Formula	Space group	Case	Theory	Result	observed
SnMoS4	P-6m2	+1.5% biaxial strain in the (0001) plane	PBE+D3(BJ)	a-axis lattice constant 3.418 Å; unit-cell parameter c 11.80 Å; density 4.769 g/cm3; avg. NN distance r$_{NN}$ 2.516 Å; shortest Mo–X distance (X in the first shell) 2.469 Å; distance from Mo to its farthest first-shell neighbor 2.469 Å	-
CoPd3Bi4	Cmc21	-	DFT-PBE	a-axis lattice constant 8.802 Å; b-axis length 7.340 Å; unit-cell parameter c 10.54 Å	-
MoReS$_3$Se	-	freestanding sheet	DFT-PBEsol	a-axis lattice constant 3.110 Å; b-axis length 5.530 Å; avg. NN distance r$_{NN}$ 2.399 Å; thickness d from the bottommost to the topmost atom 3.308 Å; shortest Se–X distance (X in the first shell) 2.531 Å; distance from Se to its farthest first-shell neighbor 2.568 Å	-
stannite-type Cu$_2$MnSnS$_4$	-	-	DFT-PBEsol	a-axis lattice constant 5.418 Å; unit-cell parameter c 10.69 Å; density 4.542 g/cm3; avg. NN distance r$_{NN}$ 2.306 Å; shortest S–X distance (X in the first shell) 2.274 Å; distance from S to its farthest first-shell neighbor 2.455 Å	a = 5.548 Å (tetragonal), density 4.38 g/cm³ (tetragonal)
InGa3Te2Se2	P3m1	-1% biaxial strain in the (0001) plane	PBE+D3(BJ)	a-axis lattice constant 3.958 Å; unit-cell parameter c 16.49 Å; density 5.472 g/cm3; avg. NN distance r$_{NN}$ 2.573 Å; shortest Ga–X distance (X in the first shell) 2.443 Å; distance from Ga to its farthest first-shell neighbor 2.649 Å	-
MnFeNi$_2$	Pmmm	-	DFT-PBEsol	a-axis lattice constant 2.477 Å; b-axis length 3.534 Å; unit-cell parameter c 4.949 Å; density 8.746 g/cm3; avg. NN distance r$_{NN}$ 2.458 Å; shortest Fe–X distance (X in the first shell) 2.474 Å	-
tetragonal CaTiO3	I4/mcm	-2.4% biaxial strain in the (001) plane	DFT-r2SCAN	a-axis lattice constant 5.243 Å; unit-cell parameter c 7.921 Å; density 4.146 g/cm3; avg. NN distance r$_{NN}$ 2.027 Å; shortest Ti–X distance (X in the first shell) 1.914 Å; distance from Ti to its farthest first-shell neighbor 1.980 Å	unstrained CaTiO3 (Pnma): density 4.1 g/cm³ (293 K); unstrained CaTiO3 (tetragonal, I4/mcm): a = 5.498, c = 7.783 Å (high-temperature phase, between 1498 and 1634 K)
HfMn$_3$Fe$_3$Ge$_6$	P2	-2% strain applied along the [100] axis	DFT-PBEsol	a-axis lattice constant 4.868 Å; b-axis length 8.007 Å; unit-cell parameter c 4.982 Å; density 9.247 g/cm3; avg. NN distance r$_{NN}$ 2.483 Å; shortest Ge–X distance (X in the first shell) 2.443 Å	-